First-principles data

monoclinic HfO2 [P21/c], La on Hf's site next to Sn on Hf's site, charge 0, spin 1/2, about C1 symmetry, nucleus: Hf with 7 O at 2.02 to 2.30 Å, 2.16 Å from the atom with the most spin by PBEsol on HSE06 geometries -> ∫(ρ↑ − ρ↓) dV over the atom's Voronoi cell 0.000 electrons